Relaxed structures from a DFT study of these cases:
- bis(ethylcyclopentadienyl)ruthenium adsorbed on a full inhibitor layer of 1-hexene (bound by BuCHCH2 → C6H11* + ½ H2; 4.4 per nm²) on bare Ru(0001)
- the reaction Ru(EtCp)2 → C14H17Ru* + H* (by C-H scission; Ru(EtCp)2 = bis(ethylcyclopentadienyl)ruthenium) at a full inhibitor layer of 1-hexene (bound by BuCHCH2 → C6H11* + ½ H2; 4.4 per nm²) on bare Ru(0001)
- bis(ethylcyclopentadienyl)ruthenium adsorbed on a full inhibitor layer of 1-hexene (bound by BuCHCH2 → C6H11* + ½ H2; 4.4 per nm²), less one molecule per cell, on bare Ru(0001)
- the reaction Ru(EtCp)2 → C14H17Ru* + H* (by C-H scission; Ru(EtCp)2 = bis(ethylcyclopentadienyl)ruthenium) at a full inhibitor layer of 1-hexene (bound by BuCHCH2 → C6H11* + ½ H2; 4.4 per nm²), less one molecule per cell, on bare Ru(0001)

They can include metastable forms and reference structures, such as a clean host or a free molecule. Learned potentials proposed many of the starting structures, and made any amorphous part.

A slab (C56H95Ru101), relaxed in r2SCAN+rVV10 with the first 50 atoms held:
252
Lattice="13.485 0 0 -6.7425 11.6784 0 0 0 32.5" pbc="T T F"
Ru 0 1.557 6
Ru 2.697 1.557 6
Ru 5.394 1.557 6
Ru 8.091 1.557 6
Ru 10.788 1.557 6
Ru -1.349 3.893 6
Ru 1.348 3.893 6
Ru 4.045 3.893 6
Ru 6.742 3.893 6
Ru 9.439 3.893 6
Ru -2.697 6.229 6
Ru 0 6.229 6
Ru 2.697 6.229 6
Ru 5.394 6.229 6
Ru 8.091 6.229 6
Ru -4.046 8.564 6
Ru -1.349 8.564 6
Ru 1.348 8.564 6
Ru 4.045 8.564 6
Ru 6.742 8.564 6
Ru -5.394 10.9 6
Ru -2.697 10.9 6
Ru 0 10.9 6
Ru 2.697 10.9 6
Ru 5.394 10.9 6
Ru 1.348 0.779 8.126
Ru 4.045 0.779 8.126
Ru 6.742 0.779 8.126
Ru 9.439 0.779 8.126
Ru 12.136 0.779 8.126
Ru 0 3.114 8.126
Ru 2.697 3.114 8.126
Ru 5.394 3.114 8.126
Ru 8.091 3.114 8.126
Ru 10.788 3.114 8.126
Ru -1.349 5.45 8.126
Ru 1.348 5.45 8.126
Ru 4.045 5.45 8.126
Ru 6.742 5.45 8.126
Ru 9.439 5.45 8.126
Ru -2.697 7.786 8.126
Ru 0 7.786 8.126
Ru 2.697 7.786 8.126
Ru 5.394 7.786 8.126
Ru 8.091 7.786 8.126
Ru -4.046 10.121 8.126
Ru -1.349 10.121 8.126
Ru 1.348 10.121 8.126
Ru 4.045 10.121 8.126
Ru 6.742 10.121 8.126
Ru 2.715 1.561 10.193
Ru 5.382 1.556 10.228
Ru 1.329 3.886 10.235
Ru -2.702 6.225 10.199
Ru 2.705 6.225 10.179
Ru 5.387 6.229 10.243
Ru -4.035 8.559 10.232
Ru -1.35 8.557 10.237
Ru 4.02 8.564 10.244
Ru 6.743 8.563 10.245
Ru -5.388 10.91 10.22
Ru -2.707 10.919 10.221
Ru 2.708 10.899 10.233
Ru 8.086 1.547 10.272
Ru 10.775 1.545 10.276
Ru -0.009 1.559 10.254
Ru -1.351 3.892 10.269
Ru 4.055 3.9 10.256
Ru 6.74 3.896 10.264
Ru 9.437 3.908 10.259
Ru -0.003 6.24 10.275
Ru 8.119 6.228 10.268
Ru 1.372 8.568 10.275
Ru 0.021 10.921 10.255
Ru 5.37 10.894 10.262
Ru 2.656 3.086 12.25
Ru 1.359 0.782 12.317
Ru 4.001 0.788 12.348
Ru 6.737 0.789 12.333
Ru -0.004 3.141 12.289
Ru 5.374 3.139 12.349
Ru 8.113 3.132 12.31
Ru 10.799 3.102 12.317
Ru -1.348 5.439 12.322
Ru 1.305 5.414 12.322
Ru 4.021 5.434 12.297
Ru 6.741 5.457 12.308
Ru 0.01 7.815 12.3
Ru 8 7.777 12.317
Ru -1.355 10.128 12.257
Ru 4.012 10.101 12.32
Ru 6.765 10.142 12.279
Ru 12.177 0.795 12.447
Ru 9.405 0.88 12.402
Ru 9.444 5.475 12.41
Ru 5.405 7.823 12.352
Ru -2.667 7.862 12.438
Ru -4.024 10.123 12.361
Ru 1.329 10.096 12.432
Ru 2.708 7.801 12.481
H 10.755 0.01 13.289
C 2.613 6.172 13.746
C 0.227 0.069 13.805
C 5.246 1.553 13.77
C -2.678 6.347 13.801
C 6.781 7.13 13.841
C -2.735 9.32 13.865
C 2.325 9.028 14.027
H 6.207 0.985 14.14
H 3.614 5.59 14.052
H -1.769 9.902 14.129
H 7 10.61 14.083
C 9.367 2.169 14.223
H -1.759 5.77 14.208
H 6.799 6.011 14.154
H 0.308 8.237 14.249
H 8.616 3.006 14.319
H 10.341 2.68 14.44
C 0.963 9.149 14.403
C 5.014 2.744 14.516
C 1.513 5.638 14.487
C 9.638 6.197 14.573
H 8.997 7.074 14.57
C -3.809 9.806 14.637
C 12.856 0.725 14.698
H 3.973 2.965 14.735
H 2.267 3.651 14.738
C 5.893 7.849 14.657
H 3.072 9.479 14.695
H 6.096 8.906 14.8
H -0.414 1.767 14.92
H 0.78 6.342 14.877
H -4.621 9.115 14.867
H 8.053 0.776 15.13
H 0.577 3.838 15.118
H 9.701 0.273 15.204
C 1.555 4.329 15.232
H 2.196 0.017 15.278
C 9.065 1.146 15.338
H 6.071 4.418 15.289
H 4.791 10.829 15.305
H -2.812 11.569 15.3
H 6.955 2.907 15.364
H 4.613 6.297 15.412
C 5.967 3.35 15.508
C -3.728 11.014 15.533
H -0.393 10.376 15.555
C 5.058 7.237 15.744
C 0.54 9.817 15.691
H 8.419 5.034 15.825
C 9.439 5.44 15.843
C 5.398 11.621 15.764
H 10.12 4.589 15.947
H 4.224 7.908 15.976
H 1.302 10.551 15.961
H 6.979 10.225 16.23
H 11.472 0.6 16.321
H 1.975 7.419 16.558
H -0.397 8.087 16.585
H -0.717 2.749 16.673
C 1.883 4.437 16.715
H 4.715 1.202 16.813
C 9.068 1.497 16.81
H 2.789 5.04 16.844
H 6.485 6.068 16.841
H 8.993 7.317 16.815
C 6.375 10.976 16.751
C 0.364 8.834 16.851
H 2.965 2.595 17.012
C 5.531 3.181 16.962
H 8.289 3.571 16.989
C 9.547 6.397 17.048
C 5.855 6.946 17.022
C -3.797 10.699 17.029
H 0.349 0.052 17.094
H 6.434 1.254 17.115
H 1.245 2.421 17.106
H 4.56 3.665 17.109
H -2.357 9.12 17.08
H 1.08 4.987 17.218
H -2.892 6.713 17.167
H 6.542 7.77 17.24
H -4.645 10.036 17.226
C 1.621 8.116 17.323
C 5.484 1.723 17.392
C 2.064 3.082 17.391
H -1.688 10.712 17.369
C 8.547 2.649 17.47
H 2.428 8.847 17.466
H 6.228 3.723 17.609
H 5.06 9.495 17.571
C -2.543 10.068 17.595
H -4.008 11.63 17.573
C -1.04 2.853 17.695
H -1.92 4.905 17.699
H -0.044 9.388 17.701
H 2.909 11.194 17.666
C 9.269 0.511 17.835
H 4.172 5.971 17.921
C 5.667 10.33 17.936
C -1.685 4.001 18.238
H 7.948 5.603 18.225
C 4.932 6.703 18.211
C 9.018 5.793 18.342
Ru 10.474 2.27 18.381
H 4.384 7.629 18.418
H 4.965 11.05 18.365
H 9.475 4.818 18.495
H 0.478 6.733 18.545
C 1.355 7.383 18.634
H -0.405 0.943 18.684
C -0.896 1.897 18.745
H 7.334 9.123 18.65
C 5.24 1.532 18.884
C 8.385 2.37 18.861
C 2.119 3.215 18.906
H 2.195 6.758 18.941
C 6.616 9.854 19.028
C 8.835 1.035 19.091
H 4.183 1.611 19.135
C -2.64 9.845 19.096
H 5.597 0.559 19.225
H 3.007 3.773 19.22
H 1.238 3.747 19.274
H -3.47 9.182 19.336
H 2.144 2.24 19.399
H 6.047 5.231 19.356
H 1.149 8.094 19.438
H 7.199 10.687 19.435
H 5.768 2.292 19.465
C 5.617 6.227 19.484
H 8.714 7.597 19.518
H -1.729 9.399 19.505
H 7.998 3.053 19.603
C -1.965 3.738 19.613
C 9.243 6.644 19.579
H -2.815 10.789 19.617
H -3.181 6.866 19.719
H 6.423 6.901 19.782
C 12.005 2.431 19.933
H 6.073 9.39 19.855
H 8.849 0.518 20.038
H -2.466 4.405 20.3
H 4.906 6.173 20.311
H 8.885 6.132 20.477
H 11.92 0.703 21.164
C 12.013 1.787 21.281
H 0.686 1.756 21.523
H 11.137 2.119 21.847
C -0.195 2.118 22.057
H -0.085 3.197 22.181
H -0.206 1.659 23.047

A slab (C56H95Ru101), relaxed in r2SCAN+rVV10 with the first 50 atoms held:
252
Lattice="13.485 0 0 -6.7425 11.6784 0 0 0 32.5" pbc="T T F"
Ru 0 1.557 6
Ru 2.697 1.557 6
Ru 5.394 1.557 6
Ru 8.091 1.557 6
Ru 10.788 1.557 6
Ru -1.349 3.893 6
Ru 1.348 3.893 6
Ru 4.045 3.893 6
Ru 6.742 3.893 6
Ru 9.439 3.893 6
Ru -2.697 6.229 6
Ru 0 6.229 6
Ru 2.697 6.229 6
Ru 5.394 6.229 6
Ru 8.091 6.229 6
Ru -4.046 8.564 6
Ru -1.349 8.564 6
Ru 1.348 8.564 6
Ru 4.045 8.564 6
Ru 6.742 8.564 6
Ru -5.394 10.9 6
Ru -2.697 10.9 6
Ru 0 10.9 6
Ru 2.697 10.9 6
Ru 5.394 10.9 6
Ru 1.348 0.779 8.126
Ru 4.045 0.779 8.126
Ru 6.742 0.779 8.126
Ru 9.439 0.779 8.126
Ru 12.136 0.779 8.126
Ru 0 3.114 8.126
Ru 2.697 3.114 8.126
Ru 5.394 3.114 8.126
Ru 8.091 3.114 8.126
Ru 10.788 3.114 8.126
Ru -1.349 5.45 8.126
Ru 1.348 5.45 8.126
Ru 4.045 5.45 8.126
Ru 6.742 5.45 8.126
Ru 9.439 5.45 8.126
Ru -2.697 7.786 8.126
Ru 0 7.786 8.126
Ru 2.697 7.786 8.126
Ru 5.394 7.786 8.126
Ru 8.091 7.786 8.126
Ru -4.046 10.121 8.126
Ru -1.349 10.121 8.126
Ru 1.348 10.121 8.126
Ru 4.045 10.121 8.126
Ru 6.742 10.121 8.126
Ru 2.713 1.562 10.191
Ru 5.382 1.557 10.226
Ru 1.329 3.885 10.24
Ru -2.7 6.224 10.199
Ru 2.702 6.222 10.182
Ru 5.385 6.229 10.246
Ru -4.035 8.559 10.235
Ru -1.35 8.556 10.236
Ru 4.023 8.565 10.24
Ru 6.743 8.564 10.247
Ru -5.388 10.91 10.223
Ru -2.708 10.918 10.221
Ru 0.019 10.922 10.249
Ru 2.709 10.901 10.228
Ru 8.086 1.548 10.269
Ru 10.775 1.546 10.276
Ru -0.007 1.558 10.256
Ru -1.35 3.892 10.272
Ru 4.053 3.902 10.258
Ru 6.74 3.897 10.263
Ru 9.437 3.908 10.257
Ru 0.002 6.235 10.284
Ru 8.119 6.229 10.269
Ru 1.37 8.571 10.267
Ru 5.372 10.895 10.263
Ru 1.361 0.785 12.325
Ru 3.992 0.785 12.341
Ru 6.735 0.79 12.328
Ru 0 3.142 12.298
Ru 2.656 3.087 12.254
Ru 5.372 3.139 12.344
Ru 8.112 3.132 12.309
Ru 10.798 3.104 12.315
Ru -1.347 5.435 12.327
Ru 4.015 5.439 12.301
Ru 6.74 5.457 12.308
Ru 0.012 7.817 12.295
Ru 7.997 7.78 12.322
Ru -1.353 10.127 12.253
Ru 4.012 10.104 12.319
Ru 6.764 10.142 12.283
Ru 12.178 0.797 12.446
Ru 9.402 0.88 12.397
Ru 1.308 5.404 12.351
Ru 9.443 5.474 12.407
Ru 5.402 7.822 12.354
Ru -2.667 7.86 12.436
Ru -4.021 10.121 12.365
Ru 1.325 10.115 12.421
Ru 2.704 7.816 12.456
H 10.758 0.012 13.285
C 0.228 0.069 13.809
C 5.233 1.538 13.757
C 2.609 6.225 13.751
C -2.682 6.342 13.799
C 6.774 7.134 13.846
C -2.717 9.313 13.866
C 2.322 9.045 14
H 6.187 0.959 14.131
H 3.601 5.652 14.066
H -1.748 9.893 14.128
H 7 10.61 14.088
C 9.35 2.162 14.219
H -1.763 5.769 14.209
H 6.803 6.011 14.151
H 0.287 8.288 14.213
H 8.593 2.993 14.32
H 10.321 2.674 14.445
C 0.959 9.19 14.374
C 5.016 2.73 14.503
C 1.524 5.743 14.535
C 9.627 6.184 14.561
H 8.989 7.064 14.566
C 12.851 0.726 14.696
H 3.975 2.961 14.724
C 5.868 7.828 14.665
H 3.074 9.468 14.683
C -3.778 9.79 14.655
H 0.759 6.463 14.817
H 6.051 8.886 14.829
H -0.427 1.772 14.911
H -4.597 9.105 14.875
H 8.044 0.747 15.113
H 9.696 0.262 15.185
H 6.249 4.324 15.206
H 2.261 0.01 15.296
C 9.052 1.129 15.324
H 0.807 3.878 15.317
H 2.548 4.034 15.313
H 4.806 10.812 15.291
H 6.923 2.723 15.432
H 4.666 6.205 15.39
H -2.751 11.521 15.366
C 5.995 3.298 15.494
C 1.623 4.59 15.499
C -3.686 10.985 15.565
C 5.032 7.176 15.73
C 0.598 9.766 15.725
H -0.363 10.293 15.716
H 8.402 5.018 15.809
C 9.424 5.419 15.826
C 5.387 11.62 15.756
H 10.098 4.562 15.923
H 4.145 7.793 15.926
H 1.358 10.501 15.998
H 11.438 0.591 16.293
H 7.001 10.278 16.26
H -0.335 8.043 16.629
H 1.411 7.962 16.558
C 9.051 1.47 16.796
H -0.593 2.488 16.765
H 8.997 7.295 16.802
C 0.577 8.641 16.767
C 6.356 11.004 16.769
H 4.393 1.444 16.931
C 5.473 3.302 16.924
H 6.476 6.092 16.881
H 8.257 3.537 17.003
H 4.56 3.903 16.952
C 1.567 5.051 16.958
C 9.542 6.369 17.033
C 5.798 6.938 17.036
H 0.29 0.103 17.142
H 2.241 5.905 17.092
C -3.81 10.658 17.057
H 0.561 5.428 17.177
H -2.894 6.672 17.156
H -4.619 9.937 17.208
H 6.104 1.294 17.291
H 6.436 7.796 17.269
H -2.255 9.181 17.264
C 5.217 1.911 17.482
C 8.518 2.609 17.47
H -1.836 4.756 17.494
H 5.043 9.494 17.545
H -1.734 10.834 17.537
H 6.188 3.821 17.571
H 2.921 11.169 17.623
H -4.12 11.569 17.586
C -0.993 2.701 17.742
H 1.359 3.053 17.726
C -2.552 10.131 17.723
C 9.266 0.476 17.808
H 2.979 3.676 17.789
C 1.936 3.953 17.946
H 4.159 5.862 17.903
C 5.64 10.328 17.932
C -1.647 3.906 18.129
H 7.939 5.574 18.205
C 4.855 6.651 18.201
C 0.679 9.104 18.216
C 9.008 5.77 18.326
Ru 10.46 2.231 18.378
H 4.238 7.541 18.381
H 1.692 9.478 18.398
H 0.013 9.953 18.391
H 4.929 11.035 18.366
H 9.469 4.798 18.486
H 7.295 9.103 18.64
H -0.459 0.888 18.946
C -0.928 1.854 18.888
C 8.359 2.309 18.857
C 4.914 1.912 18.975
H -0.636 7.586 19.034
C 6.583 9.838 19.022
C 8.822 0.975 19.069
H 1.069 7.149 19.062
H 3.947 2.372 19.191
C 0.373 7.979 19.195
C -2.757 9.955 19.221
H 4.901 0.901 19.38
C 1.73 4.35 19.4
H 6.045 5.27 19.38
H -3.534 9.219 19.422
H 7.176 10.661 19.433
H 5.673 2.474 19.522
C -1.996 3.791 19.509
C 5.547 6.236 19.493
H 8.673 7.581 19.478
H 7.97 2.98 19.609
H 0.69 4.627 19.585
C 9.219 6.638 19.554
H 2.359 5.204 19.668
H -3.209 6.882 19.691
H -1.849 9.629 19.731
H -3.08 10.894 19.678
H 6.301 6.964 19.796
H 6.036 9.375 19.846
H 8.83 0.438 20.005
C 11.928 2.517 19.985
H 1.981 3.53 20.078
H -2.509 4.538 20.094
H 0.441 8.311 20.233
H 4.828 6.139 20.309
H 8.87 6.134 20.459
H 11.834 0.902 21.348
C 11.841 1.995 21.384
H 9.707 2.233 21.651
H -0.726 2.277 21.916
C 10.633 2.501 22.163
H 10.654 3.587 22.267
H 10.61 2.074 23.166

A slab (C50H84Ru101), relaxed in r2SCAN+rVV10 with the first 50 atoms held:
235
Lattice="13.485 0 0 -6.7425 11.6784 0 0 0 30" pbc="T T F"
Ru 0 1.557 6
Ru 2.697 1.557 6
Ru 5.394 1.557 6
Ru 8.091 1.557 6
Ru 10.788 1.557 6
Ru -1.349 3.893 6
Ru 1.348 3.893 6
Ru 4.045 3.893 6
Ru 6.742 3.893 6
Ru 9.439 3.893 6
Ru -2.697 6.229 6
Ru 0 6.229 6
Ru 2.697 6.229 6
Ru 5.394 6.229 6
Ru 8.091 6.229 6
Ru -4.046 8.564 6
Ru -1.349 8.564 6
Ru 1.348 8.564 6
Ru 4.045 8.564 6
Ru 6.742 8.564 6
Ru -5.394 10.9 6
Ru -2.697 10.9 6
Ru 0 10.9 6
Ru 2.697 10.9 6
Ru 5.394 10.9 6
Ru 1.348 0.779 8.126
Ru 4.045 0.779 8.126
Ru 6.742 0.779 8.126
Ru 9.439 0.779 8.126
Ru 12.136 0.779 8.126
Ru 0 3.114 8.126
Ru 2.697 3.114 8.126
Ru 5.394 3.114 8.126
Ru 8.091 3.114 8.126
Ru 10.788 3.114 8.126
Ru -1.349 5.45 8.126
Ru 1.348 5.45 8.126
Ru 4.045 5.45 8.126
Ru 6.742 5.45 8.126
Ru 9.439 5.45 8.126
Ru -2.697 7.786 8.126
Ru 0 7.786 8.126
Ru 2.697 7.786 8.126
Ru 5.394 7.786 8.126
Ru 8.091 7.786 8.126
Ru -4.046 10.121 8.126
Ru -1.349 10.121 8.126
Ru 1.348 10.121 8.126
Ru 4.045 10.121 8.126
Ru 6.742 10.121 8.126
Ru 2.713 1.556 10.205
Ru 5.382 1.554 10.227
Ru -1.351 3.888 10.246
Ru 1.335 3.892 10.248
Ru 6.742 3.901 10.231
Ru -2.7 6.221 10.186
Ru 2.7 6.224 10.19
Ru -1.352 8.552 10.245
Ru -5.395 10.911 10.24
Ru -2.705 10.915 10.235
Ru 2.7 10.908 10.232
Ru -0.002 1.549 10.265
Ru 8.081 1.548 10.27
Ru 10.775 1.554 10.25
Ru 4.052 3.904 10.271
Ru 9.432 3.901 10.257
Ru 0.01 6.232 10.267
Ru 5.391 6.231 10.258
Ru 8.104 6.227 10.278
Ru -4.039 8.554 10.257
Ru 1.364 8.561 10.264
Ru 4.04 8.552 10.251
Ru 6.741 8.579 10.261
Ru 0.003 10.912 10.258
Ru 5.396 10.902 10.257
Ru 6.759 0.794 12.33
Ru 9.427 0.822 12.3
Ru 0.006 3.138 12.29
Ru 2.648 3.09 12.267
Ru 8.115 3.124 12.297
Ru 10.757 3.082 12.289
Ru 5.4 3.151 12.349
Ru -1.352 5.423 12.316
Ru 4.055 5.455 12.334
Ru 6.729 5.46 12.295
Ru 0.005 7.785 12.285
Ru 5.46 7.779 12.3
Ru 8.033 7.781 12.291
Ru -1.348 10.095 12.292
Ru 4.036 10.114 12.321
Ru 6.733 10.124 12.323
Ru 1.353 0.766 12.361
Ru 3.993 0.792 12.373
Ru 12.132 0.818 12.383
Ru 1.321 5.434 12.372
Ru 9.4 5.433 12.393
Ru -4.03 10.118 12.378
Ru 1.335 10.118 12.376
Ru -2.682 7.838 12.461
Ru 2.708 7.832 12.479
C 5.272 1.56 13.767
C -2.705 6.275 13.754
C 2.656 6.257 13.784
C 0.116 0.188 13.861
C -2.744 9.281 13.871
C 2.625 9.273 13.883
H 6.232 0.959 14.113
H -1.679 5.743 14.081
H 3.646 5.706 14.135
H -1.786 9.85 14.188
H 3.556 9.85 14.239
H 6.805 10.8 14.268
C 12.722 1.077 14.534
C 5.161 2.77 14.517
C 1.526 5.831 14.54
H -0.419 2.114 14.627
C 9.733 5.8 14.586
C -3.864 9.709 14.616
C 1.45 9.651 14.576
H 0.707 8.864 14.744
H 4.152 3.07 14.805
H 0.819 6.612 14.831
H -4.642 8.964 14.805
H 8.991 6.532 14.911
H 2.105 3.824 15.029
H 5.455 8.269 14.971
H 10.549 3.883 15.113
H 7.197 2.825 15.164
H 6.357 4.364 15.274
H 6.438 6.837 15.296
H -2.999 11.51 15.349
C 6.236 3.286 15.438
H 2.216 11.462 15.404
C 1.529 4.648 15.472
H 0.474 11.291 15.522
H 0.5 4.275 15.561
C 9.997 4.707 15.588
C 1.415 10.739 15.61
C -3.781 10.8 15.645
H 4.782 11.301 15.551
C 11.854 0.659 15.688
H 10.95 1.28 15.716
C 5.698 7.515 15.732
H -4.715 11.37 15.667
H 9.05 4.289 15.949
H 4.791 6.938 15.93
H -1.709 5.619 16.397
H -2.241 8.596 16.407
H 5.149 1.051 16.668
H 2.732 8.438 16.658
H 3.128 5.248 16.79
C -2.682 5.265 16.765
H 7.109 8.774 16.786
H -1.368 10.072 16.766
C 5.926 3.044 16.917
C 2.07 4.961 16.868
H -0.018 0.116 17.018
C 12.621 0.817 17.003
H -0.415 1.819 17.019
C 6.226 8.166 17.009
H 3.656 9.89 16.968
C -3.485 10.235 17.043
C 1.534 10.19 17.037
H 6.85 1.121 17.088
C -2.19 9.434 17.112
H 4.968 3.522 17.163
H -3.194 6.153 17.152
C 5.875 1.573 17.302
H 1.545 5.833 17.281
C 2.767 9.335 17.288
H 0.642 9.599 17.272
H 2.418 2.9 17.379
H 5.472 8.849 17.408
H -4.321 9.602 17.368
H -1.89 3.421 17.528
H 6.68 3.556 17.526
H 1.533 11.034 17.738
C 1.919 3.776 17.816
H -3.438 11.067 17.757
H 0.856 3.515 17.881
C -2.465 4.277 17.9
C 6.585 7.142 18.04
H 10.851 1.209 18.161
H 10.05 3.878 18.221
H 8.805 7.309 18.163
C 11.778 0.633 18.257
H 4.732 11.262 18.346
C 7.904 6.804 18.478
H -0.966 8.307 18.515
C -1.884 8.901 18.504
H 4.61 6.224 18.564
C 5.682 6.241 18.693
C 5.523 1.36 18.768
H -0.766 5.295 18.786
C 2.893 8.939 18.753
H -2.692 8.258 18.863
H 5.518 0.299 19.029
H 4.533 1.766 18.996
H 3.795 8.356 18.95
C -1.748 4.915 19.083
H 2.032 8.343 19.068
C 2.463 4.042 19.212
H 3.54 4.228 19.187
H -1.767 9.712 19.227
H 6.243 1.861 19.42
H -0.699 2.134 19.445
C 7.819 5.712 19.397
H 2.926 9.826 19.394
C 12.532 1.073 19.505
C 6.439 5.363 19.529
H -2.32 5.762 19.471
H -0.016 0.521 19.608
H -5.191 10.488 19.589
H 1.986 4.919 19.658
H 2.289 3.193 19.878
H -1.599 4.21 19.903
H 8.646 5.236 19.901
H 6.04 4.57 20.143
H 5.63 10.111 20.147
Ru 6.723 7.411 20.205
H 11.951 0.916 20.417
H -4.017 9.527 20.457
C -4.922 10.125 20.585
C 6.067 9.389 20.821
H 2.911 0.256 21.102
C 7.465 9.254 21.102
C -4.627 11.308 21.511
H 1.228 0.251 21.647
H 4.285 8.258 21.572
C 5.354 8.408 21.574
C 7.603 8.184 22.043
C 6.306 7.661 22.332
H 8.536 7.833 22.459
H -4.313 10.959 22.496
H 6.084 6.846 23.003
